First-principles data

orthorhombic LaRuCu (space group Imma) was studied in r²SCAN, where its average La Bader charge equals 1.20 e, its average Ru Bader charge equals -0.81 e and its average Cu Bader charge equals -0.39 e.
Yb3PbO (space group Pm-3m) was studied in r²SCAN, where its bulk modulus K equals 66 GPa.